First-principles data

1. α-cristobalite SiO₂(101) surface with 4.9 single silanol groups per nm², F atom (bonded to Ga; accepting an H bond from O; one of 2 alike) of intact adsorbed GaF3, surface concentration Γ = 0.61 nm⁻²: r2SCAN+rVV10 bond length F-Ga 1.76 Å, hydrogen-bond length from H to its acceptor (accepted from O) 1.73 Å, height above the adsorbate-free surface's top heavy atom 1.7 Å
2. GaN(10-10), with one F on each top Ga and one H on each top N, surface F atom (bonded to Ga; accepting an H bond from N; level with the surface's top heavy atom; one of 6 alike): r2SCAN+rVV10 bond length F-Ga 1.77 Å, hydrogen-bond length from H to its acceptor (accepted from N) 2.19 Å